First-principles data

We ran r2SCAN on triclinic Mg4Ag2Zn2Ga (space group P-1, triclinic) and found that its ⟨V_Bader⟩(Mg) is 6.9 Å^3, its ⟨V_Bader⟩(Ag) is 27.7 Å^3, its ⟨V_Bader⟩(Zn) is 27.2 Å^3 and its ⟨V_Bader⟩(Ga) is 25.3 Å^3. When orthorhombic Y2NiAu3 (space group Pmm2, orthorhombic) is calculated with r2SCAN, the ⟨V_Bader⟩(Y) is 15.2 Å^3, the ⟨V_Bader⟩(Ni) is 17.2 Å^3 and the ⟨V_Bader⟩(Au) is 25.8 Å^3. When Zr2MnNi3 (space group P63/mmc) is calculated with r2SCAN, the ⟨V_Bader⟩(Zr) is 14.3 Å^3, the ⟨V_Bader⟩(Mn) is 13.2 Å^3 and the ⟨V_Bader⟩(Ni) is 14.9 Å^3. We ran r2SCAN on orthorhombic SrIr2Ga2 (space group Fddd, orthorhombic) and found that its ⟨V_Bader⟩(Sr) is 18.8 Å^3, its ⟨V_Bader⟩(Ir) is 25.6 Å^3 and its ⟨V_Bader⟩(Ga) is 16.0 Å^3. When triclinic C28H12F2I2N4S12 (space group P-1, triclinic) is calculated with r2SCAN+rVV10, the ⟨V_Bader⟩(C) is 9.8 Å^3, the ⟨V_Bader⟩(H) is 5.8 Å^3, the ⟨V_Bader⟩(N) is 22.1 Å^3, the ⟨V_Bader⟩(S) is 24.4 Å^3, the ⟨V_Bader⟩(I) is 40.1 Å^3 and the ⟨V_Bader⟩(F) is 14.7 Å^3. When Y4Ru2Cu (space group R-3m) is calculated with r2SCAN, the ⟨V_Bader⟩(Y) is 17.2 Å^3, the ⟨V_Bader⟩(Ru) is 33.8 Å^3 and the ⟨V_Bader⟩(Cu) is 20.3 Å^3. We ran r2SCAN+rVV10 on rhombohedral Rb4La3CeS8 (space group R-3m, rhombohedral) and found that its ⟨V_Bader⟩(Rb) is 28.5 Å^3, its ⟨V_Bader⟩(La) is 21.6 Å^3, its ⟨V_Bader⟩(Ce) is 20.9 Å^3 and its ⟨V_Bader⟩(S) is 35.4 Å^3. We ran r2SCAN+U on TiMo(PO4)3 (space group R3c) and found that its ⟨V_Bader⟩(Ti) is 6.7 Å^3, its ⟨V_Bader⟩(Mo) is 9.2 Å^3, its ⟨V_Bader⟩(P) is 2.8 Å^3 and its ⟨V_Bader⟩(O) is 16.1 Å^3. When Er6Ni2Ga (space group Immm) is calculated with r2SCAN, the ⟨V_Bader⟩(Er) is 21.4 Å^3, the ⟨V_Bader⟩(Ni) is 23.9 Å^3 and the ⟨V_Bader⟩(Ga) is 34.6 Å^3. We ran r2SCAN+rVV10 on C24H28N2 (space group P-1) and found that its ⟨V_Bader⟩(C) is 9.4 Å^3, its ⟨V_Bader⟩(H) is 7.0 Å^3 and its ⟨V_Bader⟩(N) is 10.1 Å^3. We ran r2SCAN on LiBaPu2N4 (space group Cmcm) and found that its ⟨V_Bader⟩(Li) is 2.7 Å^3, its ⟨V_Bader⟩(Ba) is 23.6 Å^3, its ⟨V_Bader⟩(Pu) is 16.9 Å^3 and its ⟨V_Bader⟩(N) is 14.8 Å^3. We ran r2SCAN on orthorhombic CaAu2Ge (space group Cmcm, orthorhombic) and found that its ⟨V_Bader⟩(Ca) is 13.3 Å^3, its ⟨V_Bader⟩(Au) is 24.9 Å^3 and its ⟨V_Bader⟩(Ge) is 17.6 Å^3. When tetragonal Mn2Co5SiB2 (space group P4/mbm, tetragonal) is calculated with r2SCAN, the ⟨V_Bader⟩(Mn) is 9.9 Å^3, the ⟨V_Bader⟩(Co) is 10.7 Å^3, the ⟨V_Bader⟩(Si) is 10.8 Å^3 and the ⟨V_Bader⟩(B) is 7.3 Å^3. When hexagonal Nb4AuC2Sb (space group P-6m2, hexagonal) is calculated with r2SCAN, the ⟨V_Bader⟩(Nb) is 13.1 Å^3, the ⟨V_Bader⟩(Au) is 23.9 Å^3, the ⟨V_Bader⟩(C) is 11.7 Å^3 and the ⟨V_Bader⟩(Sb) is 23.8 Å^3. When tetragonal Mg6CuGa (space group I4/mmm, tetragonal) is calculated with r2SCAN, the ⟨V_Bader⟩(Mg) is 15.3 Å^3, the ⟨V_Bader⟩(Cu) is 30.3 Å^3 and the ⟨V_Bader⟩(Ga) is 35.3 Å^3. When GaGe2Si (space group I-42d) is calculated with r2SCAN, the ⟨V_Bader⟩(Ga) is 19.7 Å^3, the ⟨V_Bader⟩(Ge) is 24.6 Å^3 and the ⟨V_Bader⟩(Si) is 20.0 Å^3.